Computed values

sphalerite (zinc monosulfide), (110) facet, 11.4 Å thick by PBEsol -> calculated E_g 2.36 eV; vs measured: bulk ZnS (sphalerite, F-43m): band gap 3.6 eV
Pb2ZrTiO6 (Amm2), (010) surface, 16.1 Å film by PBE -> calculated E_g 2.45 eV
zinc monoxide(101̄0) slab, 8.4 Å thick by PBEsol+D3(BJ) -> calculated E_g 1.25 eV; vs measured: bulk ZnO (P63mc): band gap 3.2 eV (bulk)
Hf₂ZrS₂Se₄ (Cm, monoclinic), 2D sheet, N = 2 layers by HSE06@PBE -> calculated E_g 1.32 eV